Q: What does r2SCAN+rVV10 give for zeta′-Au5Sn?
A: The density of states within about 0.4 eV of the Fermi level is 0.256 states/eV per atom.